* Ti2N [P-31m], (10-10) surface, 11.8 Å film: r²SCAN+D3(BJ) work function 3.18 eV
* AgBi2S3F [P21/m], (010) surface, 9.8 Å film: DFT-r2SCAN mean distance to the nearest neighbour 2.460 Å, distance between the film's outermost nuclei 8.783 Å, shortest distance between two atoms 2.108 Å